- SrNi2In [Pmma]: r2SCAN N_4d(E_F) of Sr in states/(eV·Sr atom) 0.37, N_3d(E_F) of Ni in states/(eV·Ni atom) 0.86, N_5s(E_F) of In in states/(eV·In atom) 0.044, N_5p(E_F) of In in states/(eV·In atom) 0.57
- Ba2Rh2SnSi [P4mm, #99]: r2SCAN+rVV10 shortest Rh–Si distance 2.36 Å, shortest Rh–Sn distance 2.62 Å, shortest Ba–Sn distance 3.42 Å, shortest Ba–Si distance 3.43 Å
- Ag2HPO4 [P3112, #151]: r2SCAN conduction-band effective mass parallel to the ab plane 0.58 m0, electron effective mass along c 0.53 m0
- La2RhPd3Sb4 [P-4m2, #115]: r2SCAN N(E_F) 0.41 per eV per atom